At the HSE06 level, Ga2Al6B8CN15 [P1] (remark: doubtful) shows a calculated HOMO-LUMO energy gap ΔE_HL of 1.266 eV.
At the r2SCAN level, the Ag_Pd defect in SrPdBi2O6 [R3] (1 out of 4) (remark: doubtful: a missing or small moment may come from starting with too little spin, or none) shows a calculated HOMO-LUMO energy gap ΔE_HL of 0.000 eV.
According to LDA, ZrSSe [P3m1] has a calculated HOMO-LUMO energy gap ΔE_HL of 0.176 eV.
At the r²SCAN+rVV10 level, MgHfPt2Sb2 [Fdd2] shows a calculated HOMO-LUMO energy gap ΔE_HL of 0.050 eV.